compound; system; method; remark; activation barrier (from the adsorbed state) [eV]; transition-state energy (relative to the separated reactants) [eV]
amorphous HfO2 film surface with an areal OH density of 6.7/nm²; reaction acetone → C3H5O* + H* (as an enolate), 1.19 nm² cell; rev-vdW-DF2//r2SCAN+rVV10; "r2SCAN+rVV10 missed its lab check on barriers; one patch of a glass that a learned potential made"; 0.75; -0.14